When rutile TiO₂ (Imma phase under +0.5% (110) epitaxial strain) is calculated with r2SCAN+rVV10 (remark: not checked against measurements; its symmetry isn't settled), the relative contribution of O orbitals to the VB edge is 0.97 and the titanium character of the conduction-band-edge states is 0.97. We ran transition-state theory on HSE06-D3(BJ)//r2SCAN+rVV10 on the ligand transfer F* + SiCl4 → Cl* + SiFCl3, which hands Cl to a top Ga atom (originally bonded to 3 F and 2 O; already with 2 Cl in place of as many F) on fluorinated β-Ga2O3(010), with 11.6 F per nm² (1.37 nm² cell) (remark: r2SCAN+rVV10 missed its lab check on barriers; the surface is metastable, as it has a lower form) and found that its log10 of the rate per vacant site in s⁻¹ for barrier crossing from the gas phase, 1 Torr and 150 °C is -17.9, its log10 of the rate per vacant site in s⁻¹ for barrier crossing from the gas phase, 1 Torr and 250 °C is -14.2, its log10 of the rate per vacant site in s⁻¹ for barrier crossing from the gas phase, 1 Torr and 350 °C is -11.7, its log10(k/s⁻¹) from the adsorbed state at 150 °C is -13.4, its log10(k/s⁻¹) from the adsorbed state at 250 °C is -8.5 and its log10(k/s⁻¹) from the adsorbed state at 350 °C is -5.1. We ran transition-state theory on optB88-vdW//r2SCAN+rVV10 on the reaction N-H* + Si(nPr)Cl3 → N-Si(nPr)Cl2* + HCl (Si(nPr)Cl3 = trichloro(propyl)silane) on amorphous Si₃N₄ film surface with NH₂ and NH site densities of 4.3 and 4.3 nm⁻², respectively (surface cell area 1.16 nm², p = 10 Pa) (remark: r2SCAN+rVV10 missed its lab check on sticking probabilities; its edge-sharing tetrahedra may be unusually reactive; one patch of a glass that a learned potential made; the slab has a lower form) and found that its log₁₀ of the net reaction rate per surface site (s⁻¹) at 150 °C, side reactions ignored is -0.9, its log₁₀ of the net reaction rate per surface site (s⁻¹) at 250 °C, side reactions ignored is -1.3, its log₁₀ of the net reaction rate per surface site (s⁻¹) at 350 °C, side reactions ignored is -1.5 and its log₁₀ of the net reaction rate per surface site (s⁻¹) at 450 °C, side reactions ignored is -1.7. When atomic selenium adsorbed on the (111) surface of Cu (Fm3̄m) (surface: vicinal (557) (no reconstruction), step: type A (close-packed, square microfacet), terrace width: 12.4 Å, coverage: 1 Se per 7.6 Å of step, site: terrace-center hcp, coordination: 3 terrace Cu) is calculated with RPBE on rescaled PBEsol geometries (remark: not checked against measurements), the energy relative to the most stable terrace site is 0.09 eV. When a shorted capacitor of polar (Pca21) Hf0.5Zr0.5O2 (001) between Pd(111) electrodes (8 cation planes thick, ordered alloy, fcc Pd strained to fit the film, abrupt single-domain model, polarization counted from cubic fluorite, planes counted from the interface that the polarization points away from) is calculated with r2SCAN+rVV10 (remark: not checked against measurements; the electrode is strained by up to 5.4%), the cation–anion polar displacement along the film normal in cation plane 2 is 0.31 Å, the cation–anion polar displacement along the film normal in cation plane 3 is 0.32 Å, the cation–anion polar displacement along the film normal in cation plane 4 is 0.32 Å, the cation–anion polar displacement along the film normal in cation plane 5 is 0.32 Å, the cation–anion polar displacement along the film normal in cation plane 6 is 0.33 Å and the cation–anion polar displacement along the film normal in cation plane 7 is 0.35 Å. When a Zn atom (bonded to 4 O; to 5 O without the defect; 3.99 Å from the defect) at an O vacancy (charge 0; the missing O was bonded to 2 In and 1 Ga; nearest metals Ga at 1.6 Å, In at 1.7 Å, In at 2.2 Å, Zn at 2.7 Å and Ga at 2.7 Å) in a-In–Ga–Zn–O with cation ratio In:Ga:Zn = 1:3:2 is calculated with DFT (r2SCAN) (remark: such values missed their lab check; a learned potential made the glass), the ⁶⁷Zn NMR quadrupolar coupling parameter C_Q is -23.4 MHz and the EFG asymmetry parameter η is 0.60. We ran r2SCAN on r2SCAN+rVV10 geometries on a surface Ru atom (bonded to 9 Ru, and to N of the adsorbate; level with the adsorbate-free surface's top heavy atom) beside intact adsorbed pyridine on bare Ru(0001) surface (surface coverage 0.99 nm⁻²) and found that its ground-state Bader charge of Ru is 0.18 e and its Bader charge of Ru with the core hole (hole charge included) is -0.12 e. When the A step (close-packed, with a square microfacet) on the (111) surface of Ir (Fm-3m) (unreconstructed, one layer high, from the vicinal (112) surface with terraces 6.3 Å wide) is calculated with LDA on rescaled PBEsol geometries (remark: such dipoles came out smaller than the few measured ones), the step-edge dipole p_step per unit cell along the step (positive if the work function drops) is 0.080 D. When 3-hexyne adsorbed on Co(0001), with a full layer of H in fcc hollows (intact molecule, surface coverage 1.19 nm^-2) is calculated with r2SCAN+rVV10 (remark: at best metastable, as a reacted form is lower in r2SCAN+rVV10), the Bader net charge on the adsorbed molecule or its fragments is -0.37 e, the adsorbate-induced work-function shift, Δφ is -0.75 eV and the absolute net spin population of the adsorbate from Hirshfeld analysis is 0.10 μB. We ran HSE06 ΔSCF on r2SCAN+rVV10 geometries on a C atom (in a molecule with no bond to the surface; bonded to 2 H, C and S) of intact adsorbed BuSH on α-cristobalite SiO2(101) with 4.9 single silanols per nm² (coverage 0.61 per nm²) (remark: not checked against measurements) and found that its core-level C 1s binding-energy shift (relative to C bonded to 2 H, C and S in gaseous BuSH) is -0.29 eV. When GaMe3 adsorbed on Mo(110), with half a layer of O in threefold hollows (2×1) (coverage 0.89 per nm², intact) is calculated with r2SCAN+rVV10 (remark: at best metastable, as a reacted form is lower in r2SCAN+rVV10), the slab deformation energy is 0.40 eV, the deformation energy of the adsorbate is 1.03 eV, the interaction energy of the deformed adsorbate and surface is -2.35 eV and the adsorption energy contribution from nonlocal vdW correlation is -0.54 eV. When the chlorine-on-oxygen substitutional defect in amorphous indium-gallium-zinc oxide (In:Ga:Zn molar ratio of 1:2:1) (Fermi level at Ec, μ referenced to ½E[Cl₂] and ½E[O₂]) is calculated with HISS (remark: a learned potential made the glass; not checked against measurements; some of its traps are shallow in r2SCAN, and may ionise in a larger cell), the root-mean-square deviation of the formation energy from its site average, charge -1 is 0.72 eV. We ran DFT (r2SCAN) on fluorine in an interstitial position next to a substitutional carbon atom (Fᵢ–C_Si) in diamond cubic Si (charge -1, Cs but nearly C2v symmetry, local vibrational mode: the 2nd highest of 3) and found that its harmonic vibrational frequency shift on substituting ¹³C for the defect's ¹²C is -20.2 cm⁻¹. When polar orthorhombic HfO₂ (space group 29) with cation-site Y at 12.5% and compensating O vacancies on 3.12% of the O sublattice (σ = 0, single SQS configuration, Hf₂₈Y₄O₆₂) is calculated with r2SCAN+rVV10, the density is 9.723 g cm⁻³ and the effective polar phonon frequency is 291 cm⁻¹. We ran rev-vdW-DF2 on CH₂CHOH_ads on nickel (111) and found that its d_min(C–Ni), adsorbate C to surface Ni is 2.00 Å, its longest carbon-hydrogen bond length in the adsorbate is 1.13 Å, its C-C bond length of the adsorbed species is 1.45 Å, its intramolecular C–O bond length of the adsorbed species is 1.36 Å and its intramolecular O–H bond length of the adsorbed species is 0.99 Å. We ran DFT-PBEsol on Sn-doped t-ZrO₂ (P42/nmc, 37.5% Sn on cation sites) (σ = 0, single SQS configuration, Zr₂₀Sn₁₂O₆₄) (remark: not checked against measurements) and found that its ε∞ (mean) is 5.30. When the 8-formula-unit perovskite SrHfO₃ cell containing 1 Sc in place of Hf and 1 H on interstitial sites (most stable configuration found, fully relaxed cell, P1 symmetry) is calculated with r2SCAN+rVV10 (remark: not checked against measurements), the effective coordination number of Hf is 6, the Δr_max(Hf) from the ideal site is 0.11 Å, the mean scandium–ligand distance is 2.087 Å, the smallest nearest-neighbor distance around Sc is 1.995 Å, the effective coordination number of Sc is 5.8 and the Δr_max(Sc) from the ideal site is 0.16 Å. When gaseous Mo(O)MeCl (name: chloro(methyl)oxomolybdenum) is calculated with binary-encounter-Bethe (BEB) theory on Hartree-Fock orbitals with an ωB97M-V threshold (remark: not checked against measurements; Hartree-Fock's electronic state may differ from DFT's), the peak electron-impact TICS is 11.3 Å² and the E(σ_max) for electron-impact ionization is 78 eV. When an N vacancy near the interface of SiO₂ deposited on the polar faces of Al₀.₂₅Ga₀.₇₅N (1.3 Å into the Al0.25Ga0.75N from interface 1, the metal face, (0001), of Al0.25Ga0.75N against SiO2, total charge +2, reaction: H in the N vacancy → the vacancy + H on a nearby anion) is calculated with r2SCAN + harmonic transition-state theory (remark: one path at one site in one model; may include a change elsewhere in the stack; only H's modes are counted; no tunnelling; not checked against measurements), the forward-rate isotope ratio, H over D, at T = 125 °C is 1.6, the forward-rate isotope ratio, H over D, at T = 400 °C is 1.5, the hydrogen/deuterium rate ratio of the back reaction at 125 °C is 4.2 and the hydrogen/deuterium rate ratio of the back reaction at 400 °C is 2.4. When the pre-reaction complex for Ru(C₆H₆) + Si(OH)₄ → RuH(OSi(OH)₃)(C₆H₆) in the gas phase (triplet; second reactant: a molecular model of a silanol, in a model with no Si-H; surface modeled: silica) is calculated with ωB97X-D3(BJ), the H–O distance (bond broken in the reaction) is 0.96 Å, the Mayer bond order for the hydrogen–oxygen bond that undergoes cleavage in the reaction is 0.93, the separation of the ruthenium and hydrogen atoms between which the reaction forms a bond is 2.80 Å, the Mayer bond order for the ruthenium–hydrogen bond established in the course of the reaction is 0.00, the separation of the ruthenium and oxygen atoms between which the reaction forms a bond is 2.28 Å and the Mayer bond order for the ruthenium–oxygen bond established in the course of the reaction is 0.21. We ran PBE0-D3(BJ)//ωB97X-D3(BJ) on the gas-phase ion-pair formation e⁻ + SiF2(NMe2) → SiF(NMe2)⁺ + F⁻ + e⁻ (remark: not checked against measurements) and found that its thermodynamic energy threshold E_thr at 0 K is 10.01 eV. When the aqueous species Ti(C₅H₇O₂)(OH)(H₂O)₃²⁺ (octahedral, singlet, ligand bound by 2 carbonyl O; ligand, in any protonation state: acetylacetonate) is calculated with ωB97M-V/SMD//B3LYP-D4 with no outer waters, the IAO-derived charge on the titanium atom is 1.55 e, the intrinsic atomic orbital charge on the acetylacetonate ligand is -0.06 e, the average H2O ligand charge (IAO) is 0.23 e, the q_IAO(OH ligand) is -0.18 e and the highest IAO charge on any H atom is 0.457 e. When ZrO₂ (polar orthorhombic, No. 29) doped with Sr and Ta on 3.12% and 6.25% of the cation sites respectively (σ = 0, single SQS configuration, Zr₂₉Ta₂SrO₆₄) is calculated with r2SCAN+rVV10, the density is 6.282 g cm⁻³ and the effective polar phonon frequency is 301 cm⁻¹. When an In atom (bonded to 4 O and 1 H; to 5 O without the defect; 1.92 Å from the defect) at an O vacancy holding one H (charge +1; as H on metal; the missing O was bonded to 2 In and 1 Ga; nearest metals In at 2.0 Å, In at 2.2 Å, Ga at 2.9 Å, Ga at 3.1 Å and Zn at 3.2 Å) in low-density amorphous structure of InGaZnO₄ at 5.53 grams per cubic centimetre is calculated with DFT (r2SCAN) (remark: such values missed their lab check, which had only other elements; a learned potential made the glass), the ¹¹⁵In NMR quadrupolar coupling parameter C_Q is 237 MHz and the EFG asymmetry parameter η is 0.56. We ran r2SCAN+rVV10 on hydrogen in an interstitial position (Hᵢ) in zinc-blende InAs (F4̄3m) and found that its closest hydrogen–arsenic distance, charge state +1 is 1.53 Å. We ran RPBE on r2SCAN+rVV10 geometries on single Mo atom on freestanding InSe monolayer with one Se vacancy in the top Se layer (remark: not checked against measurements; the highest hop lies on one face, not in the crossing; leaving the opening costs more) and found that its out-of-plane migration barrier through the layer, starting at the deepest site is 3.00 eV. We ran ωB97M-V/C-PCM//B3LYP-D4 on HF-mediated Ge–O cleavage of Ge(OH)₂F-OSiH₃ in water (cluster model for the oxide of SiGe) (3 added explicit waters, c(etchant) = 1 mol/L, along the associative path) (remark: this method missed its lab check) and found that its Gibbs free energy of the reactant complex relative to the separated reactants at 25 °C is 30.1 kJ mol⁻¹, its free energy of TS1 (Ge–F formation with H transfer) relative to the isolated reactants at 25 °C is 26.3 kJ mol⁻¹, its ΔG for forming the first intermediate, an adduct, from the separate reactants at 25 °C is 4.8 kJ mol⁻¹, its free energy of the Ge–O bond-forming/H-transfer transition state TS2 at 25 °C relative to the reactants at infinite separation is 17.2 kJ mol⁻¹, its ΔG(separated reactants → adduct Int2) at 25 °C is 1.6 kJ mol⁻¹ and its Gibbs free energy of the third intermediate (adduct) relative to the separated reactants at 25 °C is 33.6 kJ mol⁻¹. When an O vacancy (4.5 Å into the amorphous HfO2 from the electrode's outer plane; nearest its centre are Hf at 2.0 Å, Hf at 2.1 Å and Hf at 2.1 Å) in a stack of a-HfO₂/a-SiO₂ between TiN(001) electrodes with 1.7 extra O atoms per nm² is calculated with PBEsol on r2SCAN geometries (remark: atoms' shifts narrowly missed their lab check; one small model of the interface; a lower structure may be missing), the defect-induced initial-state ΔEB(O 1s) for one atom at a distance of 3.4 Å from the defect center is -0.01 eV, the defect-induced initial-state ΔEB(O 1s) for one atom at a distance of 3.5 Å from the defect center is -0.04 eV, the defect-induced initial-state ΔEB(Hf 4f) for one atom at a distance of 3.6 Å from the defect center is 0.04 eV, the defect-induced initial-state ΔEB(Hf 4f) for one atom at a distance of 3.7 Å from the defect center is -0.04 eV and the defect-induced initial-state ΔEB(Hf 4f) for one atom at a distance of 3.8 Å from the defect center is -0.04 eV. We ran RPBE on r2SCAN+rVV10 geometries on one Mg atom on defect-free freestanding single-layer 1T-HfSe₂ (remark: not checked against measurements; may not be converged) and found that its penetration barrier through the sheet from the landing site is 2.61 eV. When the antiphase boundary on (0 1 1) with displacement vector 1/2[1 0 0] in fluorite PtAl2 is calculated with DFT-PBEsol (remark: not checked against measurements), the γ_APB is 0.414 J/m². We ran r2SCAN+rVV10//rev-vdW-DF2 on HCl on a NiSi(010) surface terminated by both Ni and Si atoms (indexed with b < a < c) (remark: the same calculation in rev-vdW-DF2 missed its lab check) and found that its binding energy to the surface (negative if bound) is -0.28 eV. When F_O in amorphous Ga-Zn oxide (Ga:Zn = 1:1) (site: O, original coordination: 2 Ga (1.83, 1.88 Å) + 1 Zn (1.99 Å), Fermi level: CBM, reference states: ½F₂ and ½O₂) is calculated with HISS (remark: a learned potential made the glass; not checked against measurements; one site in one model), the ΔEf (charge +1) is 0.66 eV.